Relaxed structures from a DFT study of Si on Ge's site at the perfect screw dislocation in Ge (Fd-3m)

They can include metastable forms and reference structures, such as a clean host or a free molecule. Learned potentials proposed many of the starting structures, and made any amorphous part.

The defect in the dipole's cell (Ge575Si, charge +2), relaxed in r2SCAN:
576
Lattice="21.2816 -19.7002 2.0054 20.7081 19.7002 -2.014 0 0 16.0607" pbc="T T T"
Ge 30.172 10.25 -1.004
Ge 27.837 9.479 -0.778
Ge 13.863 6.902 -0.662
Ge 13.87 9.361 -0.728
Ge 25.525 6.188 -0.564
Ge 16.186 10.203 -0.589
Ge 23.174 10.283 -0.575
Ge 16.186 12.666 -0.553
Ge 25.486 13.59 -0.614
Ge 18.551 6.139 -0.495
Ge 20.866 6.98 -0.485
Ge 20.856 9.443 -0.531
Ge 23.167 12.748 -0.521
Ge 18.5 13.506 -0.479
Ge 18.584 3.678 -0.345
Ge 18.478 15.967 -0.337
Ge 20.782 16.822 -0.318
Ge 20.718 19.279 -0.054
Ge 14.186 -0.472 0.048
Ge 16.445 0.379 -0.033
Ge 40.81 0.403 0.001
Ge 5.836 0.473 0.082
Ge 30.065 0.549 0.288
Ge 25.756 -3.661 0.412
Ge 14.112 -2.938 0.377
Ge 5.713 2.923 0.374
Ge 36.072 3.622 0.402
Ge 33.758 2.757 0.527
Ge 28.071 -2.811 0.56
Ge 8.045 3.675 0.629
Ge 11.825 -6.296 0.75
Ge 11.832 -3.875 0.669
Ge 8.043 6.154 0.732
Ge 30.463 -6.968 0.87
Ge 31.349 6.964 0.879
Ge 10.359 9.421 1.008
Ge 31.356 9.428 0.952
Ge 9.47 -6.987 1.083
Ge 10.358 6.954 1.09
Ge 32.777 -6.17 1.228
Ge 28.993 6.27 1.212
Ge 12.695 10.192 1.234
Ge 32.776 -3.69 1.332
Ge 28.982 3.848 1.294
Ge 26.676 10.289 1.28
Ge 26.673 12.759 1.342
Ge 7.063 -2.773 1.435
Ge 12.748 2.8 1.402
Ge 15.047 6.106 1.393
Ge 17.36 9.401 1.435
Ge 24.349 9.471 1.416
Ge 15.012 13.481 1.442
Ge 15.067 3.643 1.548
Ge 22.041 6.169 1.53
Ge 17.367 6.94 1.486
Ge 24.357 7.008 1.451
Ge 19.676 10.241 1.476
Ge 19.668 12.702 1.524
Ge 21.981 13.545 1.51
Ge 4.749 -3.639 1.559
Ge 35.108 -2.939 1.586
Ge 26.71 2.878 1.589
Ge 10.752 -0.566 1.676
Ge 19.76 2.859 1.697
Ge 22.067 3.705 1.673
Ge 21.951 16.005 1.66
Ge 34.983 -0.49 1.88
Si 26.647 0.455 1.906
Ge 17.54 -0.451 2.035
Ge 24.425 -0.377 1.991
Ge 2.29 0.44 1.985
Ge 12.968 0.372 1.964
Ge 19.843 0.402 1.982
Ge 37.301 0.373 1.986
Ge 6.972 -0.338 2.112
Ge 20.04 -16.84 2.279
Ge 22.344 -15.984 2.297
Ge 22.245 -3.687 2.305
Ge 17.594 -2.911 2.282
Ge 24.551 -2.832 2.348
Ge 22.322 -13.523 2.439
Ge 19.96 -6.994 2.446
Ge 15.285 -3.753 2.386
Ge 37.256 2.822 2.36
Ge 4.542 3.743 2.387
Ge 17.656 -12.765 2.482
Ge 24.636 -12.682 2.513
Ge 17.65 -10.3 2.536
Ge 24.636 -10.22 2.549
Ge 19.968 -9.458 2.491
Ge 15.299 -6.213 2.529
Ge 22.275 -6.15 2.455
Ge 15.336 -13.608 2.575
Ge 26.958 -6.918 2.622
Ge 10.622 -2.892 2.615
Ge 12.984 -9.5 2.74
Ge 26.952 -9.377 2.688
Ge 12.986 -7.047 2.744
Ge 29.313 -3.651 2.691
Ge 32.549 3.639 2.662
Ge 29.295 -6.124 2.816
Ge 9.198 3.01 2.762
Ge 32.545 6.109 2.806
Ge 30.095 0.594 2.926
Ge 9.101 0.601 3.047
Ge 30.175 10.264 3.016
Ge 33.981 -7.054 3.233
Ge 8.298 -6.13 3.161
Ge 30.199 3.003 3.214
Ge 11.546 6.116 3.167
Ge 8.312 -3.655 3.282
Ge 11.549 3.645 3.314
Ge 27.846 7.016 3.283
Ge 13.862 9.397 3.294
Ge 27.843 9.478 3.268
Ge 31.622 -2.893 3.361
Ge 13.869 6.931 3.36
Ge 16.187 10.212 3.427
Ge 23.17 10.275 3.438
Ge 25.482 13.578 3.389
Ge 18.543 6.131 3.517
Ge 25.526 6.193 3.453
Ge 20.86 6.973 3.526
Ge 20.852 9.436 3.481
Ge 16.18 12.672 3.462
Ge 23.164 12.738 3.49
Ge 18.494 13.514 3.538
Ge 36.282 -3.759 3.59
Ge 3.544 -2.836 3.625
Ge 16.26 2.819 3.614
Ge 25.545 3.731 3.585
Ge 38.588 -2.914 3.691
Ge 23.237 2.894 3.704
Ge 18.572 3.668 3.665
Ge 18.471 15.976 3.682
Ge 20.775 16.826 3.702
Ge 27.945 -0.33 3.828
Ge 38.535 -0.454 3.938
Ge 3.379 -0.391 3.984
Ge 21.015 -0.419 4.015
Ge 16.307 0.37 3.99
Ge 23.301 0.438 3.982
Ge 33.963 0.369 4.014
Ge 40.834 0.401 3.988
Ge 20.694 19.282 3.989
Ge 13.986 -0.488 4.098
Ge 5.636 0.461 4.062
Ge 23.521 -16.805 4.279
Ge 18.86 -16.029 4.32
Ge 18.767 -3.727 4.305
Ge 21.073 -2.876 4.282
Ge 31.746 -0.569 4.303
Ge 18.791 -6.189 4.447
Ge 25.745 -3.637 4.42
Ge 14.109 -2.938 4.391
Ge 5.71 2.925 4.391
Ge 36.067 3.643 4.432
Ge 18.834 -13.566 4.469
Ge 25.808 -13.499 4.524
Ge 21.15 -12.72 4.456
Ge 21.144 -10.256 4.501
Ge 23.462 -9.414 4.541
Ge 16.477 -7.027 4.524
Ge 23.457 -6.949 4.487
Ge 28.056 -2.767 4.53
Ge 14.166 -12.789 4.63
Ge 16.48 -9.489 4.559
Ge 25.776 -6.106 4.584
Ge 11.776 -3.688 4.646
Ge 33.749 2.798 4.576
Ge 28.128 -12.683 4.696
Ge 14.164 -10.331 4.698
Ge 28.129 -10.225 4.711
Ge 7.989 3.863 4.684
Ge 11.78 -6.168 4.751
Ge 8 6.283 4.763
Ge 30.468 -6.985 4.891
Ge 31.358 6.95 4.883
Ge 30.458 -9.446 4.965
Ge 10.363 9.43 5.025
Ge 31.355 9.417 4.961
Ge 9.464 -6.968 5.109
Ge 10.354 6.969 5.099
Ge 32.822 -6.298 5.226
Ge 29.042 6.15 5.241
Ge 32.832 -3.878 5.306
Ge 29.047 3.67 5.346
Ge 12.692 10.209 5.279
Ge 26.658 10.313 5.293
Ge 7.073 -2.815 5.416
Ge 12.759 2.761 5.449
Ge 15.046 6.091 5.405
Ge 17.36 9.398 5.449
Ge 24.344 9.469 5.43
Ge 26.656 12.771 5.361
Ge 22.033 6.172 5.543
Ge 17.366 6.933 5.503
Ge 24.349 7.005 5.465
Ge 19.679 10.239 5.489
Ge 19.672 12.703 5.534
Ge 15.014 13.482 5.467
Ge 21.988 13.548 5.522
Ge 4.755 -3.66 5.56
Ge 35.111 -2.942 5.6
Ge 26.713 2.92 5.602
Ge 15.075 3.621 5.567
Ge 9.067 0.553 5.689
Ge 19.752 2.86 5.707
Ge 22.057 3.711 5.685
Ge 21.961 16.011 5.671
Ge 35.184 -0.478 5.927
Ge 26.837 0.47 5.885
Ge 17.539 -0.455 5.998
Ge 6.853 -0.386 5.977
Ge 24.517 -0.385 6
Ge 19.824 0.402 5.966
Ge 37.441 0.373 6.006
Ge 12.848 0.326 6.128
Ge 2.285 0.437 6.053
Ge 20.047 -16.843 6.289
Ge 22.351 -15.993 6.309
Ge 22.251 -3.684 6.325
Ge 17.587 -2.911 6.287
Ge 15.281 -3.758 6.404
Ge 24.563 -2.834 6.375
Ge 37.278 2.818 6.366
Ge 4.54 3.743 6.4
Ge 22.328 -13.531 6.453
Ge 17.658 -12.756 6.501
Ge 24.642 -12.688 6.528
Ge 19.97 -9.453 6.509
Ge 19.963 -6.99 6.465
Ge 15.3 -6.218 6.536
Ge 22.279 -6.147 6.473
Ge 15.34 -13.596 6.603
Ge 17.653 -10.293 6.553
Ge 24.635 -10.228 6.563
Ge 26.953 -6.946 6.63
Ge 9.197 2.878 6.63
Ge 12.979 -9.497 6.724
Ge 26.96 -9.412 6.696
Ge 12.977 -7.036 6.708
Ge 29.27 -3.653 6.67
Ge 32.51 3.638 6.71
Ge 29.275 -6.127 6.819
Ge 10.624 -3.02 6.778
Ge 32.525 6.113 6.831
Ge 31.721 -0.617 6.945
Ge 30.173 10.251 7.026
Ge 10.72 -0.61 7.062
Ge 8.277 -6.126 7.186
Ge 31.623 -3.026 7.228
Ge 11.526 6.11 7.175
Ge 27.836 7.029 7.248
Ge 33.975 -7.033 7.299
Ge 8.272 -3.656 7.33
Ge 11.508 3.636 7.297
Ge 13.87 9.361 7.302
Ge 27.837 9.481 7.252
Ge 30.2 2.875 7.377
Ge 13.864 6.902 7.368
Ge 16.186 10.203 7.441
Ge 25.486 13.59 7.416
Ge 18.552 6.139 7.535
Ge 25.523 6.195 7.462
Ge 20.866 6.98 7.545
Ge 20.856 9.443 7.499
Ge 23.174 10.282 7.454
Ge 16.186 12.666 7.477
Ge 23.167 12.747 7.508
Ge 36.279 -3.76 7.604
Ge 3.565 -2.839 7.631
Ge 16.278 2.826 7.64
Ge 25.538 3.736 7.607
Ge 18.5 13.506 7.551
Ge 38.582 -2.912 7.717
Ge 23.229 2.894 7.709
Ge 18.584 3.678 7.685
Ge 18.478 15.967 7.693
Ge 20.782 16.822 7.712
Ge 33.85 0.322 7.879
Ge 38.53 -0.457 8.006
Ge 3.518 -0.39 8.006
Ge 20.983 -0.418 8.008
Ge 27.855 -0.387 8.022
Ge 16.446 0.378 7.996
Ge 23.284 0.434 7.956
Ge 40.81 0.404 8.031
Ge 20.718 19.279 7.976
Ge 14.187 -0.472 8.077
Ge 5.836 0.474 8.112
Ge 23.515 -16.803 8.305
Ge 18.871 -16.022 8.331
Ge 18.757 -3.723 8.317
Ge 21.064 -2.875 8.293
Ge 30.071 0.55 8.316
Ge 25.755 -3.659 8.441
Ge 14.112 -2.937 8.407
Ge 5.713 2.923 8.405
Ge 36.073 3.622 8.433
Ge 18.842 -13.562 8.481
Ge 25.81 -13.497 8.548
Ge 21.154 -12.719 8.467
Ge 21.146 -10.258 8.515
Ge 16.466 -7.027 8.541
Ge 23.456 -6.956 8.504
Ge 18.782 -6.186 8.461
Ge 14.149 -12.777 8.649
Ge 16.473 -9.49 8.576
Ge 23.462 -9.418 8.555
Ge 25.775 -6.122 8.597
Ge 28.074 -2.815 8.587
Ge 33.759 2.756 8.557
Ge 14.146 -10.307 8.711
Ge 11.832 -3.874 8.699
Ge 8.045 3.675 8.659
Ge 28.122 -12.661 8.763
Ge 28.126 -10.207 8.756
Ge 11.825 -6.295 8.78
Ge 8.043 6.154 8.763
Ge 30.462 -6.967 8.899
Ge 31.352 6.97 8.909
Ge 30.462 -9.435 8.981
Ge 10.358 9.423 9.039
Ge 31.358 9.432 8.982
Ge 9.47 -6.987 9.113
Ge 10.358 6.955 9.12
Ge 28.998 6.278 9.242
Ge 32.778 -6.169 9.258
Ge 28.99 3.858 9.323
Ge 12.695 10.192 9.264
Ge 26.676 10.289 9.311
Ge 32.777 -3.69 9.361
Ge 12.748 2.8 9.432
Ge 15.048 6.106 9.423
Ge 24.349 9.472 9.446
Ge 26.673 12.759 9.372
Ge 7.063 -2.773 9.465
Ge 17.367 6.939 9.517
Ge 24.357 7.01 9.481
Ge 17.36 9.401 9.465
Ge 19.677 10.241 9.506
Ge 15.012 13.481 9.473
Ge 21.981 13.544 9.54
Ge 4.749 -3.639 9.589
Ge 35.108 -2.94 9.617
Ge 26.711 2.921 9.616
Ge 15.067 3.643 9.578
Ge 22.04 6.17 9.56
Ge 19.668 12.702 9.554
Ge 10.753 -0.566 9.707
Ge 19.759 2.859 9.727
Ge 22.066 3.706 9.704
Ge 21.951 16.004 9.69
Ge 34.985 -0.49 9.91
Ge 26.638 0.456 9.942
Ge 24.379 -0.395 10.023
Ge 2.29 0.44 10.015
Ge 12.969 0.372 9.994
Ge 19.841 0.402 10.012
Ge 37.302 0.373 10.016
Ge 17.539 -0.451 10.065
Ge 6.973 -0.338 10.143
Ge 20.04 -16.84 10.309
Ge 22.344 -15.984 10.328
Ge 22.239 -3.695 10.336
Ge 17.594 -2.911 10.312
Ge 15.285 -3.753 10.416
Ge 24.545 -2.843 10.38
Ge 37.256 2.822 10.391
Ge 4.542 3.743 10.417
Ge 22.322 -13.523 10.47
Ge 17.656 -12.766 10.512
Ge 24.636 -12.682 10.544
Ge 19.967 -9.461 10.522
Ge 19.957 -6.997 10.476
Ge 22.271 -6.155 10.485
Ge 15.336 -13.608 10.605
Ge 17.649 -10.302 10.566
Ge 24.636 -10.22 10.579
Ge 15.3 -6.213 10.56
Ge 10.623 -2.892 10.646
Ge 26.952 -9.377 10.718
Ge 26.958 -6.918 10.652
Ge 29.313 -3.651 10.723
Ge 32.55 3.639 10.692
Ge 12.985 -9.498 10.77
Ge 12.987 -7.046 10.774
Ge 29.296 -6.124 10.845
Ge 9.198 3.011 10.793
Ge 32.545 6.109 10.836
Ge 30.101 0.594 10.96
Ge 30.175 10.265 11.047
Ge 9.101 0.601 11.077
Ge 8.298 -6.13 11.191
Ge 30.198 3.003 11.245
Ge 11.546 6.116 11.197
Ge 33.981 -7.054 11.263
Ge 8.312 -3.654 11.312
Ge 11.549 3.645 11.344
Ge 27.846 7.018 11.314
Ge 13.862 9.397 11.324
Ge 27.844 9.48 11.298
Ge 31.624 -2.894 11.391
Ge 13.869 6.931 11.39
Ge 25.482 13.578 11.419
Ge 18.544 6.131 11.548
Ge 25.524 6.201 11.486
Ge 20.852 9.436 11.512
Ge 16.187 10.212 11.457
Ge 23.171 10.274 11.469
Ge 16.18 12.672 11.493
Ge 23.164 12.738 11.521
Ge 36.282 -3.759 11.621
Ge 16.26 2.819 11.644
Ge 25.543 3.741 11.619
Ge 20.86 6.973 11.557
Ge 18.494 13.514 11.568
Ge 38.588 -2.914 11.722
Ge 3.544 -2.836 11.656
Ge 23.237 2.895 11.733
Ge 18.572 3.667 11.696
Ge 18.471 15.976 11.713
Ge 20.775 16.825 11.732
Ge 27.973 -0.342 11.896
Ge 38.535 -0.454 11.969
Ge 3.379 -0.391 12.014
Ge 21.006 -0.419 12.05
Ge 16.308 0.37 12.021
Ge 23.289 0.438 12.02
Ge 33.968 0.369 12.045
Ge 40.834 0.401 12.019
Ge 20.695 19.281 12.019
Ge 13.987 -0.487 12.129
Ge 5.636 0.461 12.093
Ge 23.521 -16.805 12.31
Ge 18.765 -3.728 12.336
Ge 21.072 -2.877 12.313
Ge 31.753 -0.57 12.332
Ge 18.86 -16.029 12.351
Ge 14.11 -2.938 12.421
Ge 5.71 2.925 12.421
Ge 18.834 -13.566 12.499
Ge 21.15 -12.72 12.487
Ge 21.143 -10.256 12.532
Ge 23.456 -6.95 12.518
Ge 18.791 -6.189 12.477
Ge 25.747 -3.638 12.453
Ge 36.067 3.642 12.462
Ge 25.808 -13.499 12.554
Ge 16.48 -9.49 12.59
Ge 23.462 -9.415 12.572
Ge 16.476 -7.027 12.554
Ge 25.776 -6.107 12.615
Ge 28.063 -2.777 12.571
Ge 33.748 2.797 12.606
Ge 14.166 -12.789 12.66
Ge 28.128 -12.683 12.727
Ge 14.164 -10.331 12.728
Ge 28.129 -10.225 12.741
Ge 11.776 -3.687 12.676
Ge 7.989 3.863 12.714
Ge 11.781 -6.167 12.781
Ge 8 6.283 12.794
Ge 30.467 -6.982 12.923
Ge 31.358 6.949 12.913
Ge 30.457 -9.444 12.996
Ge 31.355 9.417 12.991
Ge 9.464 -6.967 13.139
Ge 10.354 6.969 13.129
Ge 10.363 9.43 13.055
Ge 32.822 -6.299 13.257
Ge 32.833 -3.879 13.337
Ge 29.042 6.149 13.271
Ge 12.692 10.209 13.309
Ge 26.658 10.313 13.325
Ge 7.073 -2.815 13.447
Ge 29.046 3.669 13.377
Ge 15.046 6.091 13.436
Ge 26.656 12.771 13.392
Ge 12.759 2.761 13.479
Ge 17.366 6.933 13.533
Ge 24.349 7.005 13.501
Ge 17.36 9.398 13.479
Ge 24.344 9.469 13.464
Ge 19.679 10.239 13.52
Ge 15.014 13.482 13.497
Ge 4.755 -3.66 13.59
Ge 35.111 -2.942 13.631
Ge 26.713 2.919 13.632
Ge 15.075 3.621 13.598
Ge 22.032 6.172 13.575
Ge 19.672 12.703 13.565
Ge 21.988 13.548 13.553
Ge 9.067 0.553 13.719
Ge 19.752 2.86 13.739
Ge 22.058 3.711 13.715
Ge 21.961 16.011 13.701
Ge 26.836 0.47 13.929
Ge 17.538 -0.455 14.033
Ge 35.183 -0.478 13.961
Ge 6.853 -0.387 14.007
Ge 24.516 -0.386 14.03
Ge 19.823 0.402 14.003
Ge 37.441 0.373 14.038
Ge 2.285 0.437 14.084
Ge 12.848 0.326 14.158
Ge 20.047 -16.843 14.32
Ge 22.351 -15.993 14.339
Ge 17.586 -2.912 14.319
Ge 15.281 -3.758 14.435
Ge 22.251 -3.684 14.355
Ge 24.563 -2.835 14.407
Ge 37.277 2.818 14.397
Ge 4.54 3.743 14.431
Ge 22.328 -13.531 14.483
Ge 17.658 -12.756 14.531
Ge 19.97 -9.453 14.54
Ge 19.963 -6.99 14.495
Ge 22.279 -6.147 14.503
Ge 15.34 -13.596 14.633
Ge 24.642 -12.689 14.559
Ge 17.652 -10.293 14.584
Ge 24.635 -10.228 14.594
Ge 15.3 -6.219 14.566
Ge 26.959 -9.413 14.726
Ge 12.977 -7.036 14.739
Ge 26.952 -6.947 14.66
Ge 29.271 -3.655 14.708
Ge 9.197 2.878 14.66
Ge 32.508 3.636 14.741
Ge 12.979 -9.498 14.754
Ge 10.624 -3.02 14.808
Ge 29.274 -6.127 14.854
Ge 32.524 6.111 14.862
Ge 31.715 -0.618 14.975
Ge 10.72 -0.61 15.093
Ge 8.277 -6.126 15.217
Ge 11.526 6.109 15.205
Ge 33.975 -7.033 15.33
Ge 31.624 -3.027 15.258
Ge 11.508 3.636 15.327
Ge 27.836 7.027 15.278
Ge 8.272 -3.656 15.36
Ge 30.198 2.873 15.408
Ge 36.279 -3.76 15.635
Ge 25.542 3.725 15.643
Ge 38.582 -2.912 15.747
Ge 3.565 -2.839 15.661
Ge 16.278 2.826 15.67
Ge 23.23 2.893 15.739
Ge 33.845 0.321 15.91
Ge 38.53 -0.457 16.037
Ge 3.519 -0.39 16.036
Ge 20.991 -0.417 16.042
Ge 23.295 0.435 15.992
Ge 27.836 -0.375 16.083
Ge 23.515 -16.803 16.335
Ge 18.758 -3.722 16.348
Ge 21.065 -2.874 16.324
Ge 18.871 -16.022 16.361
Ge 18.842 -13.562 16.512
Ge 21.154 -12.719 16.498
Ge 21.146 -10.258 16.545
Ge 23.455 -6.956 16.534
Ge 18.783 -6.186 16.492
Ge 25.81 -13.498 16.578
Ge 16.473 -9.49 16.606
Ge 23.462 -9.418 16.586
Ge 16.467 -7.027 16.571
Ge 25.774 -6.123 16.627
Ge 14.149 -12.777 16.68
Ge 14.146 -10.307 16.742
Ge 28.122 -12.662 16.793
Ge 28.126 -10.208 16.787
Ge 30.462 -9.436 17.012
